Calculated properties

O vacancy with added H near the interface of Al-doped HfO2/SiO2 on Si(001), 0.5 Å into the amorphous SiO2 from interface 2, the first interface of SiO2 with HfO2; HSE06 (remark: one site in one model); net spin polarization N↑ − N↓ in charge state 0: 1 μB; shortest interatomic distance from the H atom to a bonded neighbour, Si, charge state 0: 1.475 Å; intrinsic atomic orbital charge, H atom, q = 0: -0.19 e; maximum Hirshfeld spin moment on a single atom (Si), charge state 0: 0.58 μB
interstitial-type H defect near the boundary of non-crystalline ZrO2 on non-crystalline Al2O3, within amorphous Al2O3, 4.7 Å off interface 2, attached to 1 O in charge state q = +1, to 2 Al in charge state q = -1; HSE06 (remark: one site in one model; its depth differs with its charge); net spin polarization N↑ − N↓ in charge state +1: 0.00 μB; shortest interatomic distance from the H atom to a bonded neighbour, O, charge state +1: 1.012 Å; intrinsic atomic orbital charge, H atom, q = +1: 0.36 e
a C dangling bond (backed by three Si, a C adatom over a second-layer C) with added Cl near the interface of SiO2 on the polar faces of 4H-SiC, 0.4 Å into the amorphous SiO2 from interface 1, the Si face, (0001), of 4H-SiC against SiO2; HSE06 (remark: one site in one model); net spin polarization N↑ − N↓ in charge state 0: 0.00 μB; shortest interatomic distance from the Cl atom to a bonded neighbour, C, charge state 0: 1.712 Å; intrinsic atomic orbital charge, Cl atom, q = 0: 0.02 e
V_O + NH complex near the a-SiO2/a-InGaZnO4 interface, distance from interface 1 into the amorphous InGaZnO4: 2.2 Å; HSE06 (remark: one site in one model; the passivant doesn't stay bonded at the defect); net spin polarization N↑ − N↓ in charge state +6: 0.00 μB
Si on Ga's site with added H near the interface of Al2SiO5 on GaN(0001), 3.5 Å from the Al2SiO5/Ga-face GaN(0001) interface (interface 1), on the GaN side; HSE06 (remark: one site in one model); net spin polarization N↑ − N↓ in charge state 0: 0.00 μB
a Ga dangling bond (backed by three N) with added S near the interface of SiO2 on the polar faces of GaN, 0.7 Å into the GaN from interface 1, the Ga face, (0001), of GaN against SiO2; HSE06 (remark: one site in one model; the passivant also bonds to other atoms); net spin polarization N↑ − N↓ in charge state -1: 0.00 μB; shortest interatomic distance from the S atom to a bonded neighbour, Ga, charge state -1: 2.311 Å; intrinsic atomic orbital charge, S atom, q = -1: -0.21 e
one P atom on suspended monolayer hexagonal BN with a tetravacancy of one N and its three bonded neighbours, as landed; HSE06-D3(BJ) on r²SCAN+rVV10 geometries (remark: bonds of the sheet break open); total magnetization: 1 μB; max. antiparallel local moment (PAW sphere, absolute value): 0.57 μB; μ_max (PAW sphere): 0.59 μB; computed electronic bandgap at the Gamma point (periodic sheet, 68 atoms): 1.49 eV
P_In defect near the interface between Al2O3 and In-terminated InP(001), 8.6 Å into the InP from interface 2, the lower cation-terminated (001) face of InP against Al2O3, at a site bonded to 4 P; HSE06 (remark: one site in one model); net spin polarization N↑ − N↓ in charge state +1: 1 μB; shortest bond distance from the P atom, to a neighboring P, charge state +1: 2.270 Å; intrinsic atomic orbital charge, P atom, q = +1: 0.29 e; maximum Hirshfeld spin moment on a single atom (P), charge state +1: 0.32 μB
Si on Ga's site with added H near the interface of pseudomorphic Al0.25Ga0.75N on GaN(0001), 4.2 Å into the Al0.25Ga0.75N from interface 1, the Ga face, (0001), of GaN against Al0.25Ga0.75N; HSE06 (remark: one site in one model); net spin polarization N↑ − N↓ in charge state 0: 0.00 μB
near-interfacial arsenic vacancy in the HfO2/GaAs(110) system, 5.0 Å into the GaAs from interface 1, the upper (110) face of GaAs against HfO2, site bonded to 4 Ga; HSE06 (remark: one site in one model); net spin polarization N↑ − N↓ in charge state +2: 1 μB; smallest Ga-Ga interatomic distance across the vacant site (charge state +2): 4.16 Å; maximum Hirshfeld spin moment on a single atom (Ga), charge state +2: 0.36 μB
an N vacancy with added H and F near the interface of Al2O3 on GaN(0001), 1.5 Å into the GaN from interface 1, the Ga face, (0001), of GaN against Al2O3; HSE06 (remark: one site in one model); net spin polarization N↑ − N↓ in charge state +1: 0.00 μB
N vacancy near the interface of SiO2 deposited on the polar faces of Al0.25Ga0.75N, 0.7 Å into the Al0.25Ga0.75N from interface 2, the N face, (000-1), of Al0.25Ga0.75N against SiO2, at a site bonded to 1 Al + 2 Ga + 1 Si; HSE06 (remark: one site in one model; the defect moves or rebonds away from this site); net spin polarization N↑ − N↓ in charge state +1: 0.00 μB; minimum cross-vacancy Si-Ga distance, q = +1: 3.03 Å
vacant oxygen site near the boundary between amorphous SiO2 and the (-201) face of β-phase Ga2O3, site 1.7 Å inside β-Ga2O3, measured from interface 1, coordinated by 3 Ga; HSE06 (remark: one site in one model); net spin polarization N↑ − N↓ in charge state +1: 1 μB; smallest Ga-Ga interatomic distance across the vacant site (charge state +1): 3.31 Å; maximum Hirshfeld spin moment on a single atom (Ga), charge state +1: 0.57 μB
hydrogen at an interstitial site near the junction of monoclinic-phase HfO2(001) and amorphous SiO2, depth of 0.2 Å in amorphous SiO2 from interface 2, 1 O neighbor(s) in charge state +2, 1 Hf and 1 Si neighbor(s) in charge state -1; HSE06 (remark: one site in one model; its rebonding leaves an atom further out short of a bond; the H stays a proton, with its electrons on the stack's own atoms); net spin polarization N↑ − N↓ in charge state 0: 1 μB; shortest interatomic distance from the H atom to a bonded neighbour, O, charge state 0: 0.966 Å; intrinsic atomic orbital charge, H atom, q = 0: 0.39 e; maximum Hirshfeld spin moment on a single atom (Si), charge state 0: 0.69 μB
interstitial O near the interface of amorphous HfO2 on amorphous InGa3Zn2O8, 6.3 Å into the amorphous InGa3Zn2O8 from interface 1, bonded to 1 Ga + 1 O at charge +1, bonded to 1 Ga + 1 In + 2 Zn at charge -2; HSE06 (remark: one site in one model); net spin polarization N↑ − N↓ in charge state -2: 0.00 μB; shortest interatomic distance from the O atom to a bonded neighbour, Ga, charge state -2: 1.888 Å; intrinsic atomic orbital charge, O atom, q = -2: -1.03 e
a C vacancy near the interface of Al2O3 on 4H-SiC(0001), 5.9 Å into the 4H-SiC from interface 2, the C face, (000-1), of 4H-SiC against Al2O3, at a site bonded to 4 Si; HSE06 (remark: one site in one model); net spin polarization N↑ − N↓ in charge state 0: 0.00 μB; smallest Si-Si interatomic distance across the vacant site (charge state 0): 2.65 Å
Ge vacancy near the SiO2/Si0.75Ge0.25(110) interface (Si0.75Ge0.25 strained to Si), in the Si0.75Ge0.25, 8.7 Å away from interface 1, site bonded to 2 germanium and 2 silicon atoms; HSE06 (remark: one site in one model); net spin polarization N↑ − N↓ in charge state -1: 1 μB; minimum cross-vacancy Si-Ge distance, q = -1: 2.86 Å; maximum Hirshfeld spin moment on a single atom (Si), charge state -1: 0.32 μB
C on O's site with added H near the interface of amorphous HfO2 on amorphous InGaZnO4, 0.9 Å into the amorphous InGaZnO4 from interface 1; HSE06 (remark: one site in one model); net spin polarization N↑ − N↓ in charge state +5: 0.00 μB
interface between Si4O5N2 and Si(001), Si dangling bond (backed by three Si, a model of the Pb1 centre) with added CH3 near the interface, 1.1 angstroms inside the silicon from interface 2; HSE06 (remark: one site in one model; its depth differs with its charge); net spin polarization N↑ − N↓ in charge state 0: 0.00 μB
normal Ge–Ge bond carrying an added N atom close to the Ge(001)/GeO2 interface, 1.1 angstroms inside the germanium from interface 1; HSE06 (remark: one site in one model); net spin polarization N↑ − N↓ in charge state -1: 0.00 μB; shortest interatomic distance from the N atom to a bonded neighbour, Ge, charge state -1: 1.855 Å; intrinsic atomic orbital charge, N atom, q = -1: -0.90 e